PET-OMat-S (machine-learned potential) gives Al6In2N (space group No. 225) a formation enthalpy of 0.14 eV atom⁻¹.
WC gives AuAgSn4 (space group No. 119) (remark: doubtful: it includes the strain energy of another functional's geometry) a formation enthalpy of 0.01 eV atom⁻¹.
PBEsol gives Pb3Ge5 (space group R3m) a formation enthalpy of 0.20 eV atom⁻¹.
PBEsol predicts that La4PdAg3 (space group No. 25) has a formation enthalpy of -0.36 eV atom⁻¹.
PBEsol gives ordered Mg0.25Hg0.25Zn0.5Te (space group No. 40) a formation enthalpy of -0.41 eV atom⁻¹.
PBEsol gives BaSrMg5Ag5 (space group Pmmm) a formation enthalpy of -0.21 eV atom⁻¹.
HSE06 gives zirconium disilicide (ZrSi2) (space group No. 181) (remark: doubtful: it includes the strain energy of another functional's geometry) a formation enthalpy of -0.55 eV atom⁻¹. As measured, ZrSi2 (C49, Cmcm) has a formation enthalpy of -159 kJ/mol (298 K).
RPA@r²SCAN gives ZrIr2Au (space group P4/mmm) a formation enthalpy of -0.60 eV atom⁻¹.
PBEsol predicts that PdCo4Ag (space group No. 216) has a formation enthalpy of 0.21 eV atom⁻¹.
LDA predicts that Pd9InSn2 (space group No. 123) (remark: doubtful: it includes the strain energy of another functional's geometry) has a formation enthalpy of -0.49 eV atom⁻¹.
rVV10 predicts that NiTeBr (space group R3m) has a formation enthalpy of -0.35 eV atom⁻¹.
PBEsol gives Mg3Zn2S2Te3 (space group Imm2) a formation enthalpy of -0.80 eV atom⁻¹.
r2SCAN predicts that ordered Hf0.5Ti0.5Si0.5Ge0.5 (space group No. 11) has a formation enthalpy of -0.73 eV atom⁻¹.
r2SCAN gives ordered Ga0.5Al0.5P0.625As0.375 (space group No. 25) a formation enthalpy of -0.59 eV atom⁻¹.
PBEsol predicts that K3RbCdP2 (space group No. 160) has a formation enthalpy of -0.32 eV atom⁻¹.
r2SCAN predicts that Al5NPAs3 (space group No. 160) has a formation enthalpy of -0.59 eV atom⁻¹.
HSE06 predicts that VW3S4Te4 (space group P3m1) (remark: doubtful: it includes the strain energy of another functional's geometry) has a formation enthalpy of -0.32 eV atom⁻¹.
r2SCAN predicts that TiNb5C3 (space group R3) has a formation enthalpy of -0.64 eV atom⁻¹.
LDA predicts that Y2STeH2 (space group No. 164) has a formation enthalpy of -1.51 eV atom⁻¹.
vdW-DF-C09 gives Ag5SbS4 (space group No. 12) (remark: doubtful: it includes the strain energy of another functional's geometry) a formation enthalpy of -0.17 eV atom⁻¹.
rev-vdW-DF2 gives LaAuAl (space group No. 187) a formation enthalpy of -0.74 eV atom⁻¹.
PBEsol gives RbZnCO3F (space group No. 187) a formation enthalpy of -1.68 eV atom⁻¹.
r2SCAN predicts that KIn3Sb2Te2 (space group P-4m2) has a formation enthalpy of -0.50 eV atom⁻¹.
r²SCAN+rVV10 gives MoW2S4Se2 (space group No. 164) a formation enthalpy of -0.58 eV atom⁻¹.
HSE06 gives Co5B2 (space group No. 15) (remark: doubtful) a formation enthalpy of -0.13 eV atom⁻¹.
HSE06+D3(BJ) gives Zr2NbSe2Te4 (space group No. 156) (remark: doubtful: it includes the strain energy of another functional's geometry) a formation enthalpy of -0.99 eV atom⁻¹.
r2SCAN gives TiZnAl (space group No. 194) a formation enthalpy of -0.37 eV atom⁻¹.
r²SCAN+D3(BJ)-ATM gives wurtzite mercury selenide a formation enthalpy of -0.24 eV atom⁻¹. Measurements on HgSe (α, F-43m) find a formation enthalpy of -57 kJ/mol (298.15 K, evaluated from vapour pressure, emf and solubility data).
PBEsol predicts that Cs3Rb2AuSbP (space group R3m) has a formation enthalpy of -0.40 eV atom⁻¹.
PET-OMAD-S (machine-learned potential) predicts that Ag5Ga3 (space group No. 12) has a formation enthalpy of -0.03 eV atom⁻¹.
r2SCAN predicts that K2SBr3F3 (space group No. 42) has a formation enthalpy of -1.59 eV atom⁻¹.
MACE-MPA-0 (machine-learned potential) predicts that Ga4SnSb2Te (space group No. 42) has a formation enthalpy of -0.15 eV atom⁻¹.